We ran r2SCAN+D3(BJ) on a neutral S_Sn center (site 1 of 3) in Nb1 S10 Sn3 Ti1 (space group P3m1) (45-atom supercell) and found that its electronic density of states near the Fermi level (within about 0.4 eV) is 0.224 states/eV per atom.

When Ag1 Au1 Co2 Sn4 (space group C2/m) is calculated with DFT-PBEsol, the electronic density of states near the Fermi level (within about 0.4 eV) is 0.616 states/eV per atom, the arithmetic mean of the Voigt and Reuss shear moduli is 44.02 GPa, the aggregate Young's modulus Y (VRH) is 116.7 GPa, the ω_max(Γ) of the simulation cell is 231.2 cm⁻¹, the isotropic Poisson ratio (VRH) is 0.326 and the longitudinal sound velocity vl (polycrystalline) is 4.167 km s⁻¹.

We ran DFT-HSE06 on Li substituting for Cu in NiCu2Al3 (space group P4/mmm) (1 in 8) and found that its electronic density of states near the Fermi level (within about 0.4 eV) is 0.167 states/eV per atom.

When Hf6 Ir1 Pt1 (space group Pm-3) is calculated with DFT-r2SCAN, the electronic density of states near the Fermi level (within about 0.4 eV) is 1.018 states/eV per atom and the mixing energy relative to Hf3Pt and Hf3Ir in the Pm-3n structure is 3.359 meV/atom.

We ran AM05 on a neutral C_i center in B2 C1 Pt2 Y1 (space group I4/mmm) (30-atom supercell) and found that its electronic density of states near the Fermi level (within about 0.4 eV) is 0.274 states/eV per atom.

When Al1 In2 Mg1 Sr1 (space group I-4m2) is calculated with N12, the electronic density of states near the Fermi level (within about 0.4 eV) is 0.316 states/eV per atom.

When Co1 Ta2 V3 (space group R-3m) is calculated with DFT-HSE06, the electronic density of states near the Fermi level (within about 0.4 eV) is 0.777 states/eV per atom.

When VNi6In (space group P4/mmm) is calculated with DFT-PBEsol (remark: doubtful: the average over energy may be far from the value at the Fermi level itself, and can even change the other way), the electronic density of states near the Fermi level (within about 0.4 eV) is 0.677 states/eV per atom.

We ran DFT-PBEsol on Pb substituting for Mg in MgPd4Zn3 (space group P4/mmm) (12.5% Pb) and found that its electronic density of states near the Fermi level (within about 0.4 eV) is 0.242 states/eV per atom.

When Mo2WPt6Cu2Ni (space group Amm2) is calculated with DFT-HSE06, the electronic density of states near the Fermi level (within about 0.4 eV) is 0.537 states/eV per atom and the mixing energy relative to Mo2WPt6Cu3 and Mo2WPt6Ni3 in the Cmmm structure is 1.116 meV/atom.

When Ru1 Sn3 Sr1 (space group I4mm) is calculated with optB88-vdW (remark: doubtful: a reported test of magnetic order or of stability may not show what is said of it), the electronic density of states near the Fermi level (within about 0.4 eV) is 0.643 states/eV per atom.

We ran r2SCAN+rVV10 on a neutral O_i center in Co1 Cr1 V4 (space group P4/mmm) (24-atom supercell) and found that its electronic density of states near the Fermi level (within about 0.4 eV) is 0.909 states/eV per atom.